Computed values

formula; symmetry; system; functional; result
L10 PdFe(110) slab; -; slab thickness = 11.5 Å; PBE; "density of states within about 0.2 eV of the Fermi level 0.890 states/eV per atom; spin polarisation near the Fermi level -56.34 %; largest spin moment on one atom 3.133 μB"
TaWMo; Fmm2; (010) surface, 11.3 Å film; PBEsol; density of states within about 0.2 eV of the Fermi level 0.736 states/eV per atom